Calculated properties

| Formula | Space group | System | Method | Result |
|---|---|---|---|---|
| (110)-oriented Cs₂NaFeF₆ surface | Fm3̄m, cubic | 6.1 Å thick film | DFT (PBEsol) | electron affinity χ 4.2 eV |
| Pb₂SSe | R3̄m, rhombohedral | As_Se, substituted fraction x = 1/7 | SevenNet-l3i5 (machine-learned potential) | substitution energy 1.0 eV |